Compound & Space group & Method & Volume [Å³ per atom] \\
\hline
S$_{2}$O$_{4}$Cl$_{2}$ & #1 & rev-vdW-DF2 & 19.9 \\